Computed values

Q: What does DFT (r2SCAN) give for neodymium disulfide (P4/nmm, tetragonal)?
A: The Re(ε) at 633 nm is 0.75 and the ε_2 at 633 nm is 1.5.

Task: estimate the DFT (r2SCAN) result for FeZrBC (P4/nmm, tetragonal).
Answer: Re(ε) at 633 nm 0.14 and ε_2 at 633 nm 23

Task: estimate the DFT (r2SCAN) result for Ga6Sc2La (P6/mmm, hexagonal).
Answer: Re(ε) at 633 nm 2.7 and ε_2 at 633 nm 20

Q: What does DFT (r2SCAN) give for ThCr2Si2-type Co2SrP2 (I4/mmm, tetragonal)?
A: The Re(ε) at 633 nm is 0.37 and the ε_2 at 633 nm is 9.9.

Q: What does DFT (r2SCAN) give for YCuGa5 (P4/mmm)?
A: The Re(ε) at 633 nm is -10 and the ε_2 at 633 nm is 30.

Q: What does DFT (r2SCAN) give for Mg6CaSi2 (P4/mmm, tetragonal)?
A: The Re(ε) at 633 nm is -8.9 and the ε_2 at 633 nm is 32.

Task: estimate the r2SCAN+rVV10 result for Ba2SnBiSb (Pmmn).
Answer: Re(ε) at 633 nm 3.7 and ε_2 at 633 nm 12

Q: What does DFT (r2SCAN) give for Ag4Zn3In (Immm)?
A: The Re(ε) at 633 nm is -19 and the ε_2 at 633 nm is 24.

Task: estimate the DFT (r2SCAN) result for Zn16Sc2Si (R3m, rhombohedral).
Answer: Re(ε) at 633 nm 2.8 and ε_2 at 633 nm 31

Task: estimate the DFT (r2SCAN) result for AlZn3Pt4La2 (P-4m2, tetragonal).
Answer: Re(ε) at 633 nm -6.4 and ε_2 at 633 nm 13

Task: estimate the DFT (r2SCAN) result for InAu6Mg (Amm2, orthorhombic).
Answer: Re(ε) at 633 nm -15 and ε_2 at 633 nm 6.1

Q: What does DFT (r2SCAN) give for GaNi2Ti2 (Immm, orthorhombic)?
A: The Re(ε) at 633 nm is 0.87 and the ε_2 at 633 nm is 22.

Q: What does r2SCAN+rVV10 give for BiIn2Sb (P-4m2, tetragonal)?
A: The Re(ε) at 633 nm is 7.8 and the ε_2 at 633 nm is 14.

Q: What does DFT (r2SCAN) give for PtSrP2 (P2/m, monoclinic)?
A: The Re(ε) at 633 nm is 11 and the ε_2 at 633 nm is 18.

Q: What does DFT (r2SCAN) give for PdZr3S (Cmcm, orthorhombic)?
A: The Re(ε) at 633 nm is -5.0 and the ε_2 at 633 nm is 21.

Q: What does DFT (r2SCAN) give for Au4Cu15Ge (P4/mmm, tetragonal)?
A: The Re(ε) at 633 nm is -12 and the ε_2 at 633 nm is 10.

Task: estimate the DFT (r2SCAN) result for Ga3InZn4Ca2 (P-4m2, tetragonal).
Answer: Re(ε) at 633 nm 0.35 and ε_2 at 633 nm 21

Q: What does DFT (r2SCAN) give for Sn3Zr2 (C2/m, monoclinic)?
A: The Re(ε) at 633 nm is 5.0 and the ε_2 at 633 nm is 29.

Task: estimate the DFT (r2SCAN) result for Al20V2Pr (Fd-3m, cubic).
Answer: Re(ε) at 633 nm -13 and ε_2 at 633 nm 25

Task: estimate the DFT (r2SCAN) result for AlGaPd4Zr2 (P-3m1, trigonal).
Answer: Re(ε) at 633 nm 11 and ε_2 at 633 nm 9.7

Task: estimate the DFT (r2SCAN) result for Al2Ni6Y3 (Im-3m, cubic).
Answer: Re(ε) at 633 nm -14 and ε_2 at 633 nm 28

Task: estimate the r2SCAN+rVV10 result for GeTeSe (C2/m).
Answer: Re(ε) at 633 nm 10 and ε_2 at 633 nm 6.5

Task: estimate the DFT (r2SCAN) result for Y5Si2B8 (P4/mbm, tetragonal).
Answer: Re(ε) at 633 nm 4.8 and ε_2 at 633 nm 14

Task: estimate the r2SCAN+rVV10 result for Bi2Mg2Y (P-3m1, trigonal).
Answer: Re(ε) at 633 nm 11 and ε_2 at 633 nm 12